Compound	Symmetry	System	Theory	Result	measured
orthorhombic Nb7Ir2B10	No. 65	element: Ir	DFT (r2SCAN)	surface energy of the lowest termination of the easiest face 2.91 J/m²	-
monoclinic Zr2N2Po	No. 11	spin-restricted	DFT (r2SCAN)	density 7.29 g/cm³; cohesive energy 6.17 eV/atom	-
BaHfW2O6	Amm2	(100) surface	DFT (r2SCAN)	ionization potential 1.71 eV	-
monoclinic BiInO2(OH)2	No. 8	-	r2SCAN+rVV10	shear modulus 23 GPa; Young's modulus 64 GPa	-
SiAs4Te7	P-3m1	-	r2SCAN+D4	density 6.14 g/cm³; energy above competing phases 80 meV/atom	-
orthorhombic PtIn3	No. 63	-	DFT (r2SCAN)	bulk modulus 89 GPa	-
orthorhombic Rh5AgSn2	No. 55	-	DFT (r2SCAN)	bulk modulus 197 GPa	-
SiS2	I-42d	-	DFT (r2SCAN)	density 1.15 g/cm³; energy above competing phases 20 meV/atom; cohesive energy 4.27 eV/atom	SiS2 (Ibam): density = 2020 kg/m³ (298 K), cohesive energy = 4.21 eV per atom (heats of formation)